First-principles data

According to r2SCAN meta-GGA, tetragonal MgCu4Zn8 (space group #139) has a reflectivity at 450 nm of 73 %, a reflectivity at 550 nm of 79 %, a reflectivity at 633 nm of 79 % and a reflectivity at 650 nm of 79 %.

According to r2SCAN meta-GGA, tetragonal Tl2Ra3O6 (space group #139) has a reflectivity at 450 nm of 15 %, a reflectivity at 550 nm of 17 %, a reflectivity at 633 nm of 17 % and a reflectivity at 650 nm of 17 %.

At the r2SCAN meta-GGA level, CaY2Zr3N6 (space group C2/m) shows a reflectivity at 450 nm of 18 %, a reflectivity at 550 nm of 5 %, a reflectivity at 633 nm of 19 % and a reflectivity at 650 nm of 34 %.

At the r2SCAN meta-GGA level, Pd2PtAl2 (space group Cmc21) shows a reflectivity at 450 nm of 51 %, a reflectivity at 550 nm of 54 %, a reflectivity at 633 nm of 58 % and a reflectivity at 650 nm of 59 %.

According to r2SCAN meta-GGA, tetragonal Sc2Ni2Bi (space group #127) has a reflectivity at 450 nm of 52 %, a reflectivity at 550 nm of 54 %, a reflectivity at 633 nm of 58 % and a reflectivity at 650 nm of 59 %.

According to r2SCAN meta-GGA, Ca6Mg2P (space group Fm-3m) has a reflectivity at 450 nm of 43 %, a reflectivity at 550 nm of 38 %, a reflectivity at 633 nm of 58 % and a reflectivity at 650 nm of 59 %.

At the r²SCAN+rVV10 level, BiSb2Te4 (space group R-3m) shows a reflectivity at 450 nm of 79 %, a reflectivity at 550 nm of 77 %, a reflectivity at 633 nm of 76 % and a reflectivity at 650 nm of 76 %.

According to r2SCAN meta-GGA, Li2PaCoH8 (space group P2/m) has a reflectivity at 450 nm of 18 %, a reflectivity at 550 nm of 13 %, a reflectivity at 633 nm of 11 % and a reflectivity at 650 nm of 12 %.

According to r2SCAN meta-GGA, cubic ScNiPdSn (space group #216) has a reflectivity at 450 nm of 40 %, a reflectivity at 550 nm of 40 %, a reflectivity at 633 nm of 52 % and a reflectivity at 650 nm of 54 %.

At the r2SCAN meta-GGA level, tetragonal RuIr6Cu (space group #123) shows a reflectivity at 450 nm of 75 %, a reflectivity at 550 nm of 76 %, a reflectivity at 633 nm of 78 % and a reflectivity at 650 nm of 79 %.

At the r2SCAN meta-GGA level, tetragonal Ru2TiSn (space group #123) shows a reflectivity at 450 nm of 54 %, a reflectivity at 550 nm of 54 %, a reflectivity at 633 nm of 51 % and a reflectivity at 650 nm of 51 %.

According to r2SCAN meta-GGA, Hf3Zr3NiBi2 (space group P-62m) has a reflectivity at 450 nm of 43 %, a reflectivity at 550 nm of 50 %, a reflectivity at 633 nm of 51 % and a reflectivity at 650 nm of 52 %.

At the r2SCAN meta-GGA level, tetragonal Sc2CuIn8 (space group #123) shows a reflectivity at 450 nm of 66 %, a reflectivity at 550 nm of 66 %, a reflectivity at 633 nm of 69 % and a reflectivity at 650 nm of 69 %.

According to r2SCAN meta-GGA, monoclinic Mg2AgGaAl (space group #11) has a reflectivity at 450 nm of 76 %, a reflectivity at 550 nm of 72 %, a reflectivity at 633 nm of 66 % and a reflectivity at 650 nm of 65 %.

At the r2SCAN meta-GGA level, tetragonal ScZrRuGa (space group #99) shows a reflectivity at 450 nm of 54 %, a reflectivity at 550 nm of 56 %, a reflectivity at 633 nm of 58 % and a reflectivity at 650 nm of 59 %.

At the r²SCAN+rVV10 level, hexagonal BaTiSe3 (space group #194) shows a reflectivity at 450 nm of 28 %, a reflectivity at 550 nm of 26 %, a reflectivity at 633 nm of 31 % and a reflectivity at 650 nm of 31 %.

At the r2SCAN meta-GGA level, CaPt4Au (space group F-43m) shows a reflectivity at 450 nm of 54 %, a reflectivity at 550 nm of 55 %, a reflectivity at 633 nm of 55 % and a reflectivity at 650 nm of 58 %.

According to r2SCAN meta-GGA, cubic MgNi4Cu (space group #216) has a reflectivity at 450 nm of 57 %, a reflectivity at 550 nm of 58 %, a reflectivity at 633 nm of 65 % and a reflectivity at 650 nm of 65 %.

According to r2SCAN meta-GGA, tetragonal CmSiO4 (space group #141) has a reflectivity at 450 nm of 4 %, a reflectivity at 550 nm of 9 %, a reflectivity at 633 nm of 17 % and a reflectivity at 650 nm of 20 %.

At the r2SCAN meta-GGA level, hexagonal Mg2Au (space group #189) shows a reflectivity at 450 nm of 76 %, a reflectivity at 550 nm of 81 %, a reflectivity at 633 nm of 79 % and a reflectivity at 650 nm of 79 %.

According to r2SCAN meta-GGA, Y2Pt3Zn (space group P63/mmc) has a reflectivity at 450 nm of 55 %, a reflectivity at 550 nm of 54 %, a reflectivity at 633 nm of 52 % and a reflectivity at 650 nm of 53 %.

At the r2SCAN meta-GGA level, SrPtSn2Si (space group I4mm) shows a reflectivity at 450 nm of 58 %, a reflectivity at 550 nm of 52 %, a reflectivity at 633 nm of 50 % and a reflectivity at 650 nm of 50 %.

According to r2SCAN meta-GGA, orthorhombic Cr2MnAl (space group #71) has a reflectivity at 450 nm of 48 %, a reflectivity at 550 nm of 48 %, a reflectivity at 633 nm of 47 % and a reflectivity at 650 nm of 47 %.

At the r2SCAN meta-GGA level, tetragonal La2MgRh3P4 (space group #115) shows a reflectivity at 450 nm of 37 %, a reflectivity at 550 nm of 37 %, a reflectivity at 633 nm of 41 % and a reflectivity at 650 nm of 41 %.

According to r2SCAN meta-GGA, orthorhombic CaMg2Zn10 (space group #69) has a reflectivity at 450 nm of 75 %, a reflectivity at 550 nm of 77 %, a reflectivity at 633 nm of 78 % and a reflectivity at 650 nm of 78 %.

At the r2SCAN meta-GGA level, Ti4GeC3 (space group P63/mmc) shows a reflectivity at 450 nm of 47 %, a reflectivity at 550 nm of 51 %, a reflectivity at 633 nm of 55 % and a reflectivity at 650 nm of 54 %.

At the r2SCAN meta-GGA level, orthorhombic TiPdGe (space group #62) shows a reflectivity at 450 nm of 52 %, a reflectivity at 550 nm of 53 %, a reflectivity at 633 nm of 56 % and a reflectivity at 650 nm of 56 %.

At the r2SCAN meta-GGA level, hexagonal HfZnGa (space group #194) shows a reflectivity at 450 nm of 45 %, a reflectivity at 550 nm of 49 %, a reflectivity at 633 nm of 51 % and a reflectivity at 650 nm of 51 %.

According to r2SCAN meta-GGA, tetragonal NbPt5Zn4 (space group #123) has a reflectivity at 450 nm of 54 %, a reflectivity at 550 nm of 60 %, a reflectivity at 633 nm of 65 % and a reflectivity at 650 nm of 65 %.

At the r2SCAN meta-GGA level, cubic ScPtZnAl (space group #216) shows a reflectivity at 450 nm of 37 %, a reflectivity at 550 nm of 47 %, a reflectivity at 633 nm of 59 % and a reflectivity at 650 nm of 62 %.

At the r2SCAN meta-GGA level, orthorhombic La2PdPt2 (space group #71) shows a reflectivity at 450 nm of 43 %, a reflectivity at 550 nm of 45 %, a reflectivity at 633 nm of 44 % and a reflectivity at 650 nm of 45 %.

According to r2SCAN meta-GGA, La3Rh4Al2 (space group C2/m) has a reflectivity at 450 nm of 52 %, a reflectivity at 550 nm of 53 %, a reflectivity at 633 nm of 54 % and a reflectivity at 650 nm of 54 %.